| compound | space group | system | theory | remark | result |
|---|---|---|---|---|---|
| LaMnSbO6 | P312 | - | r2SCAN+U and HSE06 | signs depend on the cell's orientation | piezoelectric strain coefficient (d14) 4.9 pC/N; piezoelectric strain coefficient (d22) -4.3 pC/N |
| monoclinic NbCrBa2S6 | C2/m | - | r²SCAN | - | formation energy -1.64 eV per atom |
| claudetite (arsenic trioxide) | - | at 300 K | r2SCAN+rVV10 | - | lattice thermal conductivity within one 100 nm grain (a) 2.6 W/(m K); lattice thermal conductivity within one 100 nm grain (b) 0.96 W/(m K); lattice thermal conductivity within one 100 nm grain (c) 2.0 W/(m K) |
| monoclinic Ag3InP2O8 | C2/m | conduction electrons | HSE06 + SOC | - | Seebeck coefficient at 300 K (doping 1e+18 per cm³) -386 μV/K; Seebeck coefficient at 300 K (doping 1e+19 per cm³) -197 μV/K; Seebeck coefficient at 300 K (doping 1e+20 per cm³) -61 μV/K |
| tetragonal InIr4MgSc2 | P4/mmm | - | r²SCAN | - | phonon energy below which half of the resistivity at 77 K lies 12 meV |
| Sr2CaWO6 | Fm-3m | holes | r2SCAN + SOC | - | Seebeck coefficient at 900 K (doping 1e+18 per cm³) 852 μV/K; Seebeck coefficient at 900 K (doping 1e+19 per cm³) 654 μV/K; Seebeck coefficient at 900 K (doping 1e+20 per cm³) 456 μV/K; Seebeck coefficient at 900 K (doping 1e+21 per cm³) 257 μV/K |
| tetragonal MoTaMnO6 | P42nm | - | r2SCAN+U | - | rms displacement at 298 K (Mn, c) 0.071 Å; rms displacement at 298 K (Mn, perpendicular to c) 0.080 Å; rms displacement at 298 K (Ta, c) 0.068 Å; rms displacement at 298 K (Ta, perpendicular to c) 0.070 Å; rms displacement at 298 K (Mo, c) 0.060 Å; rms displacement at 298 K (Mo, perpendicular to c) 0.064 Å |
| MnGe2Se4 | R-3m | - | r2SCAN+rVV10 | - | highest phonon frequency 263 cm-1; mean phonon frequency 139 cm-1; Debye temperature of the mean phonon frequency 267 K; widest phonon gap 11 cm-1; zero point energy 25.9 meV/atom; isochoric specific heat at 298 K 0.324 J/(g K) |
| triclinic C6H12MgO14P2 | P-1 | - | r2SCAN+rVV10 and r2SCAN | - | strongest infrared line 2961 cm-1; strongest infrared line's intensity 6331 km/mol; total infrared intensity 28619 km/mol; highest polar longitudinal frequency 3667 cm-1 |
| wurtzite-stannite HgCu2SiSe4 | - | - | r²SCAN | - | rms displacement along one axis (Hg, 0 K) 4.5 pm; rms displacement along one axis (Hg, 300 K) 15.4 pm |
| cubic Zn4B6O12S | I-43m | - | r²SCAN | - | mean linear thermal expansion at 300 K 3.2 ppm/K; mean linear thermal expansion from 300 to 1000 K 5.3 ppm/K; fully quasi harmonic thermal expansion at 300 K 3.3 ppm/K; mean Gruneisen parameter at 300 K 0.74; thermal pressure at 300 K 1.8 MPa/K; zero point swelling 0.96 % of volume |
| cubic HgKF3 | Pm-3m | conduction electrons | HSE06 + SOC | - | Seebeck coefficient at 600 K (doping 1e+18 per cm³) -462 μV/K; Seebeck coefficient at 600 K (doping 1e+19 per cm³) -268 μV/K; Seebeck coefficient at 600 K (doping 1e+20 per cm³) -102 μV/K |